DFT results

## bare Cu(111) versus amorphous SiO2 with 4.1 OH per nm², initial uptake of tetrakis(ethylmethylamido)hafnium after the inhibitor 3-hexyne (100 Pa; a full layer wherever it stays), precursor at 10 Pa
transition-state theory on optB88-vdW//r2SCAN+rVV10 (no better than guessing on published processes) results
remark: r2SCAN+rVV10 missed its lab check on sticking probabilities; first steps on ideal surfaces, not a film's selectivity; one patch of a glass that a learned potential made; the slab has a lower form; this approach missed its lab check on selectivity; uptake on Cu(111) is rough; uptake on SiO2 may be too high
log10 of the uptake rate on Cu(111) over that on SiO2 (150 °C): 0.0
log10 of the uptake rate on Cu(111) over that on SiO2 (250 °C): 0.0
log10 of the uptake rate on Cu(111) over that on SiO2 (350 °C): -0.3